First-principles data

## C3 Hf2 Zr2 (P-1, No. 2), neutral Zr_Hf defect, simulation box of 28 atoms
r2SCAN results
DOS within ~0.4 eV of E_F: 0.317 states/eV per atom

## Sr2GeO4 (Ama2), S substituting for O (site 1 of 3), 1 in 24
r2SCAN results
remark: doubtful: the cells may differ in a second way, such as a distortion that only some of them made, so their differences needn't come from the stated change
calculated width of the largest electronic gap close to E_F: 3.815 eV
calculated gap between the highest occupied and lowest unoccupied levels: 3.815 eV

## CaZnIn (Pnma), Si substituting for In, 1 in 8
r2SCAN results
substitutional energy: 0.23 eV

## Bi3 Si1 Te4 Y8 (R-3m, No. 166), neutral Va_Y defect (next to 3 Bi and 3 Te), simulation box of 32 atoms
HISS results
DOS within ~0.4 eV of E_F: 0.222 states/eV per atom

## Mg2 N2 Zn1 (100) (I4/mmm, No. 139), film 9.4 angstroms in thickness
r2SCAN results
mean nearest-neighbour distance: 1.913 angstrom
film thickness measured between the outermost atomic centers: 8.195 angstrom
shortest nearest-neighbor distance: 1.797 angstrom

## LT-TiPtGe, Fe_Ti defect, 1 in every 8 substituted
r2SCAN results
substitutional energy: 2.81 eV

## ordered Hg0.2Zn0.8S (I-4, No. 82), neutral Zn_i defect, simulation box of 40 atoms
DD-r2SCANH results
remark: doubtful
calculated width of the largest electronic gap close to E_F: 1.760 eV

## Mn1 Ti2 Zr1 (110) (P4/mmm, No. 123), film 6.4 angstroms in thickness
PBEsol results
work function φ: 4.23 eV

## In2 Ta5 Ti1 (I4/mmm, No. 139)
r2SCAN+rVV10+SOC results
cell volume per atom: 18.3 A^3/atom

## Ir7 Rh2 (11-20) (P-31m, No. 162), film 4.7 angstroms in thickness
HSE06 results
calculated bandgap energy: 0.00 eV

## Te4 Zr5 (I4/m, No. 87), Sb_Zr defect (12-fold site), 1 in every 15 substituted
TASK results
DOS within ~0.4 eV of E_F: 0.510 states/eV per atom

## Au1 Ni2 Sn4 (10-11) (R-3m, No. 166), film 3.6 angstroms in thickness
HSE06 results
work function φ: 4.18 eV